DFT results

* BN, recoiling B atom, hexagonal BN structure, atom with 3 N neighbours, 192 atoms at 0 K, lattice from r2SCAN+rVV10, recoil direction [-0.54 -0.46 1 0.4] (43° from a bond), passing 0.8 Å from the B atom 5.0 Å along the path, one run with a 32.6 eV recoil: r2SCAN molecular dynamics E$_{pot}$(t = 2.33 fs) − E$_{pot}$(perfect crystal) 5.47 eV, E$_{pot}$(t = 3.29 fs) − E$_{pot}$(perfect crystal) 8.21 eV, E$_{pot}$(t = 4.83 fs) − E$_{pot}$(perfect crystal) 9.39 eV, E$_{pot}$(t = 7.09 fs) − E$_{pot}$(perfect crystal) 11.71 eV, E$_{pot}$(t = 10.13 fs) − E$_{pot}$(perfect crystal) 15.64 eV, E$_{pot}$(t = 15.65 fs) − E$_{pot}$(perfect crystal) 19.45 eV
* aluminum fluoride (AlF$_3$), recoiling F atom, 176-atom α-AlF$_3$ supercell at 0 K, knock-on atom bonded to 2 Al, direction [0.7 0.3 -1 0.95], angle to nearest bond 28°, miss distance 0.8 Å at the F atom 5.0 Å ahead, single MD run after a 42.8 eV kick: r2SCAN molecular dynamics E$_{pot}$(t = 30.38 fs) − E$_{pot}$(perfect crystal) 22.63 eV, E$_{pot}$(t = 45.27 fs) − E$_{pot}$(perfect crystal) 24.60 eV, E$_{pot}$(t = 67.17 fs) − E$_{pot}$(perfect crystal) 27.78 eV, E$_{pot}$(t = 103.35 fs) − E$_{pot}$(perfect crystal) 23.37 eV, E$_{pot}$(t = 150.91 fs) − E$_{pot}$(perfect crystal) 21.71 eV, E$_{pot}$(t = 227.29 fs) − E$_{pot}$(perfect crystal) 18.00 eV